Calculated properties

[HSE06] MnFeAl2 in Fm-3m, neutral Fe-on-Al antisite, 32-atom cell: DOS within ~0.4 eV of EF = 0.299 states/eV per atom, spin polarisation of the electronic states near the Fermi level = -35.68 %, largest atomic spin magnetic moment = 3.712 μ_B
[LDA] tetragonal S2 Ta3 in I4/mmm, Hf(Ta) (10-fold site), 1 in 15: DOS within ~0.4 eV of EF = 0.530 states/eV per atom